DFT results

YZnGa (space group Imm2, orthorhombic)
functional: PBEsol
longest Y–neighbour distance in the first coordination sphere: 3.567 angstrom

delafossite AgAlO2 (space group R-3m)
functional: MN12-SX
calculated direct band gap: 4.267 eV